Q: What does r2SCAN meta-GGA give for Zr4ZnAl (No. 97)?
A: The unscreened plasma energy of the conduction electrons is 2.86 eV, the minimum unscreened plasma energy over polarizations is 2.29 eV, the energy of the lowest plasmon mode is 16.41 eV, the plasmonic quality factor −ε1/ε2 at 633 nm is 0.04, the solar absorptance of an opaque sample is 37 % and the luminous transmittance of a 10 nm thick film is 17 %.

Task: estimate the r2SCAN+rVV10 result for Mn2Se3 (No. 166).
Answer: unscreened plasma energy of the conduction electrons 2.89 eV, minimum unscreened plasma energy over polarizations 2.13 eV, energy of the lowest plasmon mode 18.96 eV, plasmonic quality factor −ε1/ε2 at 633 nm 0.17, solar absorptance of an opaque sample 51 % and luminous transmittance of a 10 nm thick film 54 %